First-principles data

With r2SCAN meta-GGA, we obtain for hydrogen interstitial (H_i) in amorphous InGaZnO4 (168-atom supercell, sample 4, E_F at the CBM, referenced to ½H2) (remark: a learned potential made the glass; the activation energy is too high, to judge by measurements) a formation plus migration energy for long-range diffusion, from the lowest-energy site, charge state +1 of 0.16 eV.